Calculated properties

With DFT-r2SCAN, we obtain for substitutional C at the Si site near the interface between SiO2 and the polar faces of 4H-SiC (5.8 Å into the 4H-SiC from interface 1, the Si face, (0001), of 4H-SiC against SiO2, at a site bonded to 4 C) (remark: one site in one model; one charge is only metastable; the same calculation in HSE06 missed its lab check) a thermodynamic charge-state transition energy (+1/0) measured from the valence band top of 4H-SiC of -0.37 eV.